Task: estimate the rev-vdW-DF2 result for the HfSi(210) surface reaction SiIOCH₃* → SiOCH₃* + I* (Si-terminated slab, cell edges b < c < a) (remark: not checked against measurements).
Answer: reaction energy (each species adsorbed separately) -0.04 eV

Task: estimate the r2SCAN+rVV10//rev-vdW-DF2 result for the reaction CH₃C(O)CC(CH₃)O* → CH₃CCC(CH₃)O* + O* on Al/Rh-terminated RhAl(110) precovered with 5.9 O per nm² (1.01 nm² surface supercell) (remark: not checked against measurements; the surface itself rearranges).
Answer: reaction energy (each species adsorbed separately) -0.80 eV

Task: estimate the r2SCAN+rVV10//rev-vdW-DF2 result for the reaction Si3H8* → SiH3SiHSiH3* + H* on Si-terminated MnP-type RhSi(011) (axes b < a < c) precovered with 4.4 CH2CHCH2 per nm² (1.58 nm² cell) (remark: not checked against measurements; the layer rearranges into a higher form than its reference, and a lower one may exist; a pose with a barely broken bond is lower; an adsorbed state may be short-lived).
Answer: reaction energy (each species adsorbed separately) -0.75 eV

Q: What does RPBE//rev-vdW-DF2 give for the reaction Rh(EtCp)(chd)* + H* → Rh(chd)* + EtCpH* on Rh(211) (EtCpH: 1-ethylcyclopentadiene, chd: 1,3-cyclohexadiene) (remark: this method puts whole depositions too far uphill; an adsorbate's ring lies on the surface, and has nearly left its metal)?
A: The reaction energy (each species adsorbed separately) is -1.70 eV.